Computed values

otherwise adsorbate-free Si(001)(2×1), band of the bend of SiH bonded to Ge and two Si (mixed with the motion of the slab's own bonds; the lower in wavenumber of 2 such; one mode per cell) at the reacting site after the step SiH2* → SiH* + H* (bridging neighbouring atoms of two dimers in one row (Si and Ge)), 2.4 nm² per periodic cell by rev-vdW-DF2 (remark: not checked against measurements; the product may have lower forms) → integrated IR absorption intensity per cell, polarised along the surface normal 0.0 km/mol
OH-terminated monoclinic HfO<sub>2</sub>(001) (7.6 bridging OH nm⁻²), band of the rock of CH3 bonded to Si (mixed with the antisymmetric Si-C stretch of CH3 bonded to Si; the 2nd highest in wavenumber of 3 such; 2 modes per cell) at the reacting site after the step O-H* + SiMe3(NMe2) → O-SiMe3* + HNMe2, 1.1 nm² per periodic cell by DFT (PBEsol) (remark: not checked against measurements; the product may have lower forms) → integrated IR absorption intensity per cell, polarised along the surface normal 0.6 km/mol
amorphous SiO<sub>2</sub> surface carrying 4.1 × 10¹⁴ OH/cm², band of the bend of CH bonded to two C and Hf (mixed with the C-C stretch of CH bonded to two C and Hf; the 4th highest in wavenumber of 6 such; 2 modes per cell) at the reacting site after the step O-H* + O-Hf(C5H5)(NMe2)2* → (O)2Hf(C5H5)(NMe2)* + HNMe2 (earlier: HfCp(NMe2)3 binds at O-H and loses NMe2 as HNMe2), 1.5 nm² per periodic cell by rev-vdW-DF2 (remark: not checked against measurements; one small patch, and a learned potential made the glass; the product may have lower forms) → integrated IR absorption intensity per cell, polarised along the surface normal 19 km/mol
β-Si<sub>3</sub>N<sub>4</sub>(0001) with 6.0 NH<sub>2</sub>/nm² and 6.0 NH/nm², band of the N-H stretch of weakly hydrogen-bonded NH bonded to two Si (one mode per cell) at the reacting site after the step N-H* + Si(nPr)Cl3 → N-Si(nPr)Cl2* + HCl, 1.5 nm² per periodic cell by rev-vdW-DF2 (remark: not checked against measurements; the product may have lower forms) → integrated IR absorption intensity per cell, polarised along the surface normal 15 km/mol
GaN(0001) with a full mixed monolayer on the first-layer Ga atoms (75% NH<sub>2</sub>, 25% NH<sub>3</sub>), band of the scissor of NH2 bonded to Ga (mixed with the antisymmetric deformation of NH3 bonded to Ga; the 2nd highest in wavenumber of 4 such; 3 modes per cell), 1.0 nm² per periodic cell by DFT (PBEsol) (remark: not checked against measurements; the slab has an unscreened polarization field) → integrated IR absorption intensity per cell, polarised along the surface normal 1.3 km/mol
hydroxylated α-Al<sub>2</sub>O<sub>3</sub>(0001) with a bridging OH density of 15.3 nm⁻², band of the Hf-O stretch of O bonded to C and Hf (mixed with the motion of the slab's own bonds; one mode per cell) at the reacting site after the step O-H* + Hf(OMe)4 → O-Hf(OMe)3* + MeOH, 1.4 nm² per periodic cell by rev-vdW-DF2 (remark: not checked against measurements; the product may have lower forms; less sure, as it couples to atoms that were held) → integrated IR absorption intensity per cell, polarised along the surface normal 11 km/mol
clean Si0.5Ge0.5(001)-2×1, band of the bend of SiH bonded to Ge and two Si (2 modes per cell) at the reacting site after the step AsH3(g) → AsH2* + H* (at the two atoms of one dimer (bare Si and bare Si)), 2.5 nm² cell by rev-vdW-DF2 (remark: not checked against measurements; the product may have lower forms) → integrated IR absorption intensity per cell, polarised along the surface normal 0.1 km/mol
Si<sub>0.25</sub>Ge<sub>0.75</sub>(001)(2×1) with chemisorbed H on all spectator sites, band of the symmetric Ge-H stretch of GeH3 bonded to Si (2 modes per cell) at the reacting site after the step Ge2H6(g) → GeH3* + GeH3* (at the two atoms of one dimer (bare Si and bare Si)), 2.5 nm² per periodic cell by r²SCAN+rVV10 (remark: not checked against measurements; this method's intensities are noisy on Si and Ge, and weak ones by twofold or more; the product may have lower forms) → integrated IR absorption intensity per cell, polarised along the surface normal 57 km/mol
bare Cu(111), band of the bend of CH bonded to two C (mixed with the bend of CH bonded to two C and Cu; the 7th highest in wavenumber of 8 such; one mode per cell) at the reacting site after the step aniline → NHPh* + H* (aniline dissociates at a bond to H), 0.9 nm² cell by r²SCAN+rVV10 (remark: not checked against measurements; the product may have lower forms) → integrated IR absorption intensity per cell, polarised along the surface normal 0.5 km/mol
hydroxylated β-Ga<sub>2</sub>O<sub>3</sub>(010) surface with 5.8 terminal and 5.8 bridging OH groups per nm², band of the bend of OH bonded to Ga (mixed with the bend of OH bonded to two Ga; the 4th highest in wavenumber of 4 such; 2 modes per cell), 1.4 nm² per periodic cell by r²SCAN+rVV10 (remark: not checked against measurements; noisy force constants) → integrated IR absorption intensity per cell, polarised along the surface normal 9.0 km/mol
pristine Ge(001)(2×1), band of the rock of SiH2 bonded to Ge and Si (mixed with the rock of SiH3 bonded to Si; one mode per cell) at the reacting site after the step Si2H6(g) → Si2H5* + H* (at neighbouring atoms of two dimers in one row (bare Ge and bare Ge)), 2.6 nm² per periodic cell by DFT (PBEsol) (remark: not checked against measurements; the product may have lower forms; rough, from few k-points) → IR band intensity per simulation cell (sum over both field directions parallel to the surface) 3.6 km/mol
hydroxylated wurtzite ZnO(0001) (5.6 bridging OH/nm²), band of the bend of OH bonded to three Zn (the lower in wavenumber of 2 such; one mode per cell), 1.1 nm² per periodic cell by DFT (PBEsol) (remark: not checked against measurements; the slab has an unscreened polarization field) → integrated IR absorption intensity per cell, polarised along the surface normal 0.0 km/mol
NH<sub>2</sub>/H-terminated AlN(10-10) (one NH<sub>2</sub> on each surface Al, one H on each surface N), band of the wag of NH2 bonded to Al and Hf (mixed with the twist of NH2 bonded to Al and Hf; one mode per cell) at the reacting site after the step N-H* + HfCl4 → N-HfCl3* + HCl, 0.9 nm² per periodic cell by DFT (PBEsol) (remark: not checked against measurements; the product may have lower forms) → integrated IR absorption intensity per cell, polarised along the surface normal 29 km/mol